Computed values

r2SCAN with HSE06 band edges gives Si on the Al site in rhombohedral LaAlO₃ (in the growth limit that most favours this defect) (remark: further charges may be stable) a formation energy with Fermi level in mid gap of -0.30 eV. r2SCAN with HSE06 band edges predicts that Fe on the Tm site in TmAgSe₂ in #19 (remark: further charges may be stable) has a unpaired electrons outside 4f shells (charge 0) of 5, a unpaired electrons outside 4f shells (charge -1) of 4 and a unpaired electrons outside 4f shells (charge -2) of 3. r2SCAN predicts that a (0001)-oriented Ti₂InN MAX phase surface (terminated by half a plane of In over Ti) has an outer atoms move out from slab middle (In) of -0.03 Å. HSE06 predicts that a (100)-oriented RbBF₄ surface in #62 (terminated by F (out of 3 F) over B, 2 F (out of 3 F) and F, from the bulk band edges) has an electron affinity of 0.95 eV. r2SCAN+rVV10 predicts that Sr₂Cu in #62 has a nearest neighbours (Cu–Cu) of 2.47 Å and a nearest neighbours (Sr–Cu) of 3.12 Å. r2SCAN predicts that a (100)-oriented Sr₂ZnHfS₅ surface in #36 (terminated by Sr₂ZnHfS₅ over Sr₂ZnHfS₅, from the bulk band edges) has an electron affinity of 3.88 eV. r2SCAN with HSE06 band edges predicts that N on O's site in BaS2O7 in P-1 (site 2i at 0.17 0.52 0.83) has a transition level above valence band (+1/0) of 0.43 eV, a transition level below conduction band (+1/0) of 6.59 eV, a transition level above valence band (0/-1) of 2.51 eV and a transition level below conduction band (0/-1) of 4.51 eV. r2SCAN predicts that a (101)-oriented BaF₄ surface in #11 (terminated by 0.5 F (out of 2 F) over 1.5 F (out of 2 F) and Ba) has a tensile surface stress averaged over directions of 1.3 N/m.